First-principles data

With r²SCAN, we obtain for a Ga atom (with a share of the trapped electrons; neighbours O at 1.88, 1.97 and 1.99 Å; nearest metal Ga at 2.63 Å; 1.53 Å from the defect) at an O vacancy (charge 0; the missing O was bonded to 3 Ga; nearest metals Ga at 1.5 Å, Ga at 1.7 Å, Ga at 1.9 Å, Ga at 3.6 Å and Ga at 3.6 Å) in amorphous In-Ga oxide (In:Ga = 1:5) (remark: such values missed their lab check; a learned potential made the glass) a ⁷¹Ga NMR quadrupolar coupling parameter C_Q of -25.0 MHz and an electric-field-gradient (EFG) asymmetry η of 0.39.
With r2SCAN with semicore states, we obtain for a Ga atom (bonded to 4 O at 1.81 to 1.87 Å) in amorphous In-Ga oxide (In:Ga = 1:1) (defect-free, quenched sample 7) (remark: such values missed their lab check; a learned potential made the glass) a ⁷¹Ga NMR quadrupolar coupling parameter C_Q of 18.7 MHz.
With r²SCAN, we obtain for a Ga atom (neighbours O at 1.94, 1.95, 2.06 and 2.12 Å; H at 1.53 Å; nearest metal Ga at 3.06 Å; 1.53 Å from the defect) at an O vacancy holding two H (charge 0; as two H on metals; the missing O was bonded to 3 Ga; nearest metals Ga at 1.9 Å, Ga at 2.1 Å, Ga at 2.6 Å, Ga at 3.0 Å and Ga at 3.4 Å) in a-Ga-Zn-O (cation ratio Ga:Zn = 5:1) (remark: such values missed their lab check; a learned potential made the glass) a ⁷¹Ga NMR quadrupolar coupling parameter C_Q of -26.5 MHz and an electric-field-gradient (EFG) asymmetry η of 0.80.
With r²SCAN, we obtain for a Ga atom (bonded to 5 O; 3.53 Å from the defect) at an O vacancy (charge 0; the missing O was bonded to 2 In and 1 Ga; nearest metals In at 1.7 Å, Ga at 1.9 Å, In at 2.4 Å, In at 3.4 Å and In at 3.4 Å) in a-In-Ga-O (cation ratio In:Ga = 2:1) (remark: such values missed their lab check; a learned potential made the glass; it may ionize in a larger cell) a ⁷¹Ga NMR quadrupolar coupling parameter C_Q of 14.4 MHz and an electric-field-gradient (EFG) asymmetry η of 0.49.
With HSE06 on r2SCAN geometries, we obtain for a Ga atom (bonded to 4 O; 3.12 Å from the defect) at an O vacancy (charge +2; the missing O was bonded to 3 Ga; nearest metals Ga at 2.0 Å, Ga at 2.5 Å, Ga at 3.1 Å, Ga at 3.5 Å and Ga at 3.5 Å) in a-Ga-Zn-O (cation ratio Ga:Zn = 2:1) (remark: such values missed their lab check; a learned potential made the glass) a ⁷¹Ga NMR quadrupolar coupling parameter C_Q of 24.5 MHz.
With LAK on r2SCAN geometries, we obtain for a Ga atom (bonded to 4 O; 3.74 Å from the defect) at an O vacancy holding one H (charge -1; as H on metal; the missing O was bonded to 1 In and 3 Ga; nearest metals Ga at 1.8 Å, Ga at 2.0 Å, In at 2.5 Å, Ga at 2.5 Å and Ga at 3.1 Å) in amorphous multicomponent oxide with In, Ga and Zn cations in a mole ratio of 1:4:1 (remark: such values missed their lab check; a learned potential made the glass; metals trap two of the electrons, and in HSE06 such forms are almost never as stable as charge +1) a ⁷¹Ga NMR quadrupolar coupling parameter C_Q of 23.5 MHz.
Calculations on a Ga atom (bonded to 5 O at 1.86 to 2.16 Å) in amorphous multicomponent oxide with In, Ga and Zn cations in a mole ratio of 3:2:1 (no defects, quench #8) with LAK on r2SCAN geometries (remark: such values missed their lab check; a learned potential made the glass) yield a ⁷¹Ga NMR quadrupolar coupling parameter C_Q of -17.9 MHz.
Calculations on a Ga atom (bonded to 4 O; to 5 O without the defect; 2.05 Å from the defect) at an O vacancy (charge 0; the missing O was bonded to 3 Ga; nearest metals Ga at 1.6 Å, Ga at 1.8 Å, Ga at 2.1 Å, Ga at 3.1 Å and Ga at 3.3 Å) in Ga$_2$O$_3$ (amorphous) with LAK on r2SCAN geometries (remark: such values missed their lab check; a learned potential made the glass) yield a ⁷¹Ga NMR quadrupolar coupling parameter C_Q of 20.3 MHz.